DFT results

SrCoGe2O6(010) surface (space group C2/c), terminated by 2 O, with Sr beneath, from the bulk band edges
functional: HSE06 hybrid DFT
electron affinity χ: 3.25 eV